{"compound": "gas-phase DEA reaction NF2Br + e⁻ → NF2⁻ + Br", "method": "r2SCAN-D4//ωB97X-D3(BJ)", "remark": "not checked against measurements", "thermochemical threshold energy at 0 K [eV]": 0.21}